Simulation summary

Q: What does rev-vdW-DF2 give for cadmium sulfide in P63/mmc?
A: The theoretical density is 5.789 g/cm3, the average nearest-neighbor distance ⟨d_NN⟩ is 2.747 Å, the lattice parameter a is 3.850 Å, the cell parameter along the c axis is 6.455 Å and the average Cd-site bond length (6 nearest neighbors) is 2.747 Å.
Experiment gives CdS (greenockite, P63mc) a density of 4.9 g/cm³ (298 K).

Task: estimate the MACE-MPA-0 (machine-learned potential) result for CuZn in R-3m (+2.25% biaxial strain in the (0001) plane, other dimensions held).
Answer: strain energy per atom 8.909 meV/atom and mean in-plane normal stress in the tension-positive convention 4.545 GPa

Task: estimate the DFT (PBEsol) result for Cs2MgH2F2 in I4/mmm (-3% uniaxial strain along [001]).
Answer: mean transverse normal strain 0.541 %

Q: What does DFT (PBEsol) give for niobium arsenide in I41md (+1.2% biaxial strain in the (001) plane)?
A: The (001) out-of-plane strain is -1.154 %.

Task: estimate the MACE-MPA-0 (machine-learned potential) result for ordered Hf0.8Ti0.2C in Immm (-0.8% biaxial strain in the (100) plane).
Answer: strain energy per atom 2.928 meV/atom and mean in-plane normal stress in the tension-positive convention -4.856 GPa

Task: estimate the SevenNet-l3i5 (machine-learned potential) result for CdSbSnBr in Pmmn (-1.5% uniaxial strain along [010]).
Answer: strain energy per atom 0.494 meV/atom and axial stress under uniaxial loading (tensile positive) -0.351 GPa

Q: What does RPBE give for Y2Sc3GaN6 in P3m1 (remark: doubtful: it includes the strain energy of another functional's geometry)?
A: The formation energy is -1.3 eV/atom.

Task: estimate the MACE-MPA-0 (machine-learned potential) result for RuNi3Si8 in Cmmm (+1% biaxial strain in the (001) plane).
Answer: strain energy per atom 1.380 meV/atom and mean in-plane normal stress in the tension-positive convention 1.571 GPa